| formula | case | theory | remark | quadrupole coupling C_Q of ⁷¹Ga [MHz] | field-gradient asymmetry η |
|---|---|---|---|---|---|
| melt-quenched amorphous InGaZnO4 (quench rate 270 K/ps) | Ga atom (bonded to 5 O; 2.45 Å from the defect) at interstitial H (charge -1; as a hydroxyl; nearest metals Zn at 2.4 Å, Ga at 2.4 Å, Ga at 2.5 Å, In at 2.7 Å and Zn at 2.7 Å) | r2SCAN | such values missed their lab check; a learned potential made the glass; the structure isn't a minimum in HSE06; it may ionize in a larger cell; metals trap two of the electrons, and in HSE06 such forms are almost never as stable as charge +1 | 2.9 | 0.47 |